Compound & Symmetry & Method & Remark & Voigt–Reuss–Hill shear modulus [GPa] & Polycrystalline Young's modulus (Hill) [GPa] & ω$_{max}$(Γ) of the simulation cell [1/cm] & FrAgSnF$_{6}$–FrAgSnCl$_{6}$ mixing energy (P312 endmembers as reference) [meV per atom] & Hill-averaged Poisson ratio & Polycrystalline longitudinal elastic wave velocity v$_{l}$ [km/s] \\
\hline
FrAgSnCl$_{5}$F & P1 & PET-MAD-S 1.6+D3(BJ) (machine-learned potential) & doubtful: it relaxed to a cell whose proportions differ from the given one's by over 8% & 6.52 & 17.30 & 513.8 & -33.45 & 0.328 & 2.476 \\